First-principles data

With DFT (PBEsol), we obtain for the (110) surface of Ni5Cu in P4/mmm (3.5 Å film) an electron work function of 5.09 eV.
Calculations on the (10-10) surface of La3Rh2CuIn3 in P-62m (13.0 Å film) with vdW-DF2 (remark: doubtful) yield an electronic density of states near the Fermi level (within about 0.2 eV) of 0.636 states/eV per atom.
With vdW-DF, we obtain for a neutral Sr interstitial in Sr2Pt4NiGe3 in P-4m2 (30-atom cell, from the pure elements) (remark: doubtful: it includes the strain energy of another functional's geometry) a ΔEf of 3.27 eV.
With DFT (PBEsol), we obtain for Th2NSbO in I-4m2, no. 119 a V/N of 20.5 Å³ per atom.
With DFT (r2SCAN), we obtain for the Cd_Zr defect in rock salt ZrC (Cd doping level: 6.25%) an electronic density of states near the Fermi level (within about 0.4 eV) of 0.228 states/eV per atom.
With hybrid DFT (HSE06), we obtain for the NaAcTe2 (11-20) surface in R-3m, no. 166 (thickness t = 7.1 Å) a surface formation energy of 0.62 J m-2.
With PET-OMat-S (machine-learned potential), we obtain for the Zr_Zn defect in InGaZnO4 in R3m, no. 160 (1/7 substitution) a substitution energy of -3.02 eV.
With DFT (PBEsol), we obtain for the Cr_Ag defect in AgNCO in R-3, no. 148 (1/6 substitution) a cell spin magnetic moment of 5 Bohr magnetons and a largest local spin magnetic moment μ_spin of 3.401 Bohr magnetons.
With hybrid DFT (HSE06), we obtain for the AgCu7 (100) surface in I4/mmm, no. 139 (thickness t = 5.5 Å) a calculated band gap of 0.00 eV.
With optPBE-vdW, we obtain for the (001) surface of PtCuZn3 in C2/c (8.7 Å film) (remark: doubtful: it includes the strain energy of another functional's geometry) a surface formation energy of 0.95 J m-2.
With TASK, we obtain for the Zr_Hf (q = 0) defect in ordered Hf0.5Zr0.5GeAs in P4mm, no. 99 (supercell of 24 atoms) an electronic density of states near the Fermi level (within about 0.4 eV) of 0.277 states/eV per atom.
With rev-vdW-DF2, we obtain for the Sb_Te defect (site 2 of 4) in Pb5SnTe6 in P2/m, no. 10 (1/12 substitution) a calculated widest gap in the density of states around EF of 0.357 eV and a calculated gap between the highest occupied and lowest unoccupied levels of 0.000 eV.
With DFT (PBEsol), we obtain for a neutral Cr-on-Ti antisite (site 3 of 4) in WTi8CrC10 in C2/m (40-atom cell) an electronic density of states near the Fermi level (within about 0.4 eV) of 0.346 states/eV per atom, a spin polarization near the Fermi level of 14.94 %, a cell spin magnetic moment of 3.119 Bohr magnetons and a largest local spin magnetic moment μ_spin of 1.157 Bohr magnetons.
With DFT (LDA), we obtain for the Si_Ge defect in scheelite ZrGeO4 (Si doping level: 25%) a calculated widest gap in the density of states around EF of 3.881 eV and a calculated gap between the highest occupied and lowest unoccupied levels of 3.881 eV.
With r²SCAN+rVV10, we obtain for the Cu_Sb defect (site 2 of 2) in hexagonal GeSb4Te7 (1/12 substitution) a calculated widest gap in the density of states around EF of 0.400 eV and a calculated gap between the highest occupied and lowest unoccupied levels of 0.000 eV. As measured, GeSb4Te7 (amorphous) has an optical gap of 0.5 eV (film, optical transmission).
With r²SCAN+rVV10, we obtain for the ZrCoSi (100) surface in Pnma, no. 62 (thickness t = 16.0 Å) a surface formation energy of 2.69 J m-2.